Computed values

Calculations on cotunnite-type BaBrCl (at 300 K) with r2SCAN+rVV10 yield an ω at 50% κph accumulation (100 nm grains) of 32 cm⁻¹ and an ω at 90% κph accumulation (100 nm grains) of 93 cm⁻¹.